Simulation summary

Calculations on the (010) surface of Y4Sb3Se (space group Cmmm) with DFT (r2SCAN) yield a molecular NH3 adsorption energy (DFT, r2SCAN) of -1.02 eV. With DFT (r2SCAN), we obtain for the (10-14) surface of Sc16O15 (space group R-3m) a molecular NH3 adsorption energy (DFT, r2SCAN) of -1.16 eV.